First-principles data

[HSE06 at r2SCAN's lattice] cubic Y2O3 (Ia-3, #206), Zr substituting for Y complexed with an O interstitial, C1 geometry, q = -1: O-Zr bond distance at the defect site = 2.049 Å